Calculated properties

lone Re ad-atom on Ir(111); transition-state theory on r2SCAN+rVV10 (remark: this method missed its lab check on barriers); adatom hop rate per path along the easy diffusion direction at 25 °C: 77 s⁻¹; adatom hop rate per path along the easy diffusion direction at 100 °C: 12000 s⁻¹; adatom hop rate per path along the easy diffusion direction at 250 °C: 3.5e+06 s⁻¹; adatom hop rate per path along the easy diffusion direction at 400 °C: 8.2e+07 s⁻¹
breaking of the Si-O bond in a cluster model of SiO2, Si(OH)F2-OSi(OH)3, on reaction with H2F3⁻ in the aqueous phase, 3 additional explicit water molecules, 1 M etchant, associative mechanism; PBE0-D3(BJ)/SMD//B3LYP-D4 (remark: this method missed its lab check); ΔG(INT3, adduct) vs. separated reactants at 25 °C: -19.6 kJ mol⁻¹; relative Gibbs energy of TS4 (hydrogen transfer, 25 °C, separated reactants taken as zero): -11.2 kJ mol⁻¹; Gibbs free energy of the fourth intermediate (adduct) relative to the separated reactants at 25 °C: -11.2 kJ mol⁻¹; G(TS5) − G(separated reactants) for Si–O scission and H transfer at 25 °C: -4.6 kJ mol⁻¹; Gibbs free energy of the product complex relative to the separated reactants at 25 °C: -16.4 kJ mol⁻¹
reaction TiCpCl3* + H* → TiCl3* + CpH* on Si/Ti-terminated C54-TiSi2(131) (axes a < b < c); rev-vdW-DF2 (remark: this method puts whole depositions too far uphill); ΔE of reaction with adsorbates at infinite separation: -0.73 eV
Si0.5Ge0.5(100)-(2×1), with one Cl on each dimer atom, one impact of a neutral 50 eV Ar atom, incident at 75° from the normal, on a line that passes 1.85 Å from Cl 1.9 Å above the top and 1.08 Å from Cl 2.0 Å above the top, slab at 0 K, depths below the host's highest atom, negative above it; r2SCAN molecular dynamics (remark: one trajectory, not a mean); kinetic energy (KE) of the bombarding particle after 180.9 fs: 43.11 eV
bare (111)-oriented gold surface, ordered monolayer of the carboxylic acid C3H6O2 (R-COOH → RCOO* + ½ H2, R = ethyl), coverage 5.49 molecules nm⁻², 2 per surface cell; r2SCAN+rVV10 on rev-vdW-DF2 geometries (remark: not checked against measurements; without the herringbone reconstruction); ΔE_rxn per molecule (vs uncoated surface + gas, negative if favourable): -0.02 eV; substrate workfunction (WF) before SAM deposition: 5.28 eV
polar orthorhombic (Pca21) Hf0.5Zr0.5O2 with Sr on 3.12% of the cation sites and compensating vacancies on 1.56% of the O sites, (111) film, ε_xx = ε_yy = +2%, single SQS cell (Zr16Hf15SrO63); r2SCAN+rVV10; average polar anion displacement relative to the fluorite structure: 0.259 Å
Pd3Si-terminated Fe2P-type Pd2Si(0001) / 7.4 O atoms per nm² / Pd3Si2-terminated Fe2P-type Pd2Si(0001) junction, layers listed bottom to top, parallel close-packed rows, the two electrodes aligned; LAK + Landauer transport (remark: the same calculation in r2SCAN missed its lab check on sharp joins of pure metals; an idealized interface; may not be converged; a lower structure may exist); area-specific resistance: 3.77 fΩ m²; mean electron reflectance: 64.4 %; conductance per area from the Landauer formula: 0.1707 ×10¹⁵ S/m²
amorphous In-Ga oxide (In:Ga = 1:2), O atom (bonded to 3 Ga at 1.84 to 1.96 Å), defect-free, quenched sample 8; LAK on r2SCAN geometries (remark: such values missed their lab check; a learned potential made the glass); C_Q(¹⁷O): 5.73 MHz
polar Pca2_1 Hf0.5Zr0.5O2(001) slab between the N faces of two TiN(111) electrodes shorted together, 8 cation planes thick, ordered alloy, rock-salt TiN strained to fit the film, abrupt single-domain model, polarization counted from cubic fluorite, with 1 O removed for each outermost cation at its top interface, polarized toward the top interface; TASK on r2SCAN+rVV10 geometries (remark: the same calculation in HSE06 missed its lab check; an electrode reconstructed); n-type Schottky barrier with polarisation pointing away from the interface: 1.72 eV; φ_Bn at the interface where P points from the film into the electrode: 0.74 eV; hole barrier height for polarization directed away from the interface: 3.57 eV; p-type Schottky barrier with polarisation pointing towards the interface: 4.55 eV
the reaction H2* + Cl* → HCl* + H* on Al-terminated Ni2Al3(10-11); optB88-vdW//rev-vdW-DF2 (remark: not checked against measurements); ΔE of reaction with adsorbates at infinite separation: 1.46 eV
hexagonal gallium nitride, calcium on the gallium site paired with zinc on the gallium site, lowest formation energy configuration for each q; r²SCAN (remark: the pair may not be bound; its two charges lie on unlike sites or axes; not checked against measurements); E(−1/−2) - E_VBM: 0.99 eV; ∂(ε(-1/-2) − E_VBM)/∂P: 7 meV/GPa; shift per unit pressure of the (-1/-2) trap depth measured from the conduction band edge, E_C − E_T: 28 meV/GPa
N2 adsorbed on NH-precovered Rh(211) with 9.4 NH per nm², 1.07 nm² surface supercell; rev-vdW-DF2; smallest bond length between N of the adsorbate and Rh of the surface: 1.94 Å; d(N–N) in the adsorbate: 1.12 Å
a 6-atom In cluster on bare TaC(100), unreacted with the surface; PBEsol (remark: the same calculation in r2SCAN+rVV10 missed its lab check; a larger cell may hold a lower, longer shape); energy of the heaped or upright form relative to the flat-lying form: 0.31 eV
H3PO4-assisted hydrolysis of the Si–O bond in Si(OH)3-OGa(OH)2(H2O) (gallium silicate cluster model) in aqueous solution, 3 additional explicit water molecules, 1 M etchant, associative mechanism; ωB97M-V/SMD//B3LYP-D4 (remark: this method missed its lab check; includes the metal's uptake of water; the metal may hold too few waters; forms with a further bridge, which can be much lower, were left out); electronic energy ΔE of transition state 1 (2 hydrogen transfers and Si–O bond formation) referenced to the free reactants: -44.4 kJ mol⁻¹; ΔE_elec of the intermediate (adduct) vs. separated reactants: -79.0 kJ mol⁻¹; electronic energy of the second transition state (Si–O bond breaking) with respect to the isolated reactants: -54.4 kJ mol⁻¹
MFM capacitor at V = 0 (film: Pca21 HfO2 (001), both electrodes: W (110)), 8 cation planes thick, bcc W strained to fit the film, abrupt single-domain model, polarization counted from cubic fluorite, with 1/2 H added for each outermost cation at its top interface, polarized away from the top interface; LDA on r2SCAN+rVV10 geometries (remark: the same calculation in HSE06 missed its lab check); n-type Schottky barrier with polarisation pointing away from the interface: 1.66 eV; φ_Bn at the interface where P points from the film into the electrode: 1.95 eV; hole barrier height for polarization directed away from the interface: 2.65 eV; p-type Schottky barrier with polarisation pointing towards the interface: 2.36 eV
bond scission in SiFI* yielding SiI* + F* on Si-terminated HfSi(210) (axes chosen so that b < c < a); harmonic transition-state theory on rev-vdW-DF2 (remark: this method missed its lab check on barriers); log10 k_fwd (s⁻¹) at 200 °C: 10.2; log10 k_fwd (s⁻¹) at 300 °C: 10.6; log10 k_fwd (s⁻¹) at 400 °C: 11.0; base-10 logarithm of the per-site reverse rate constant in s⁻¹ at 300 °C and unit coverages: 7.8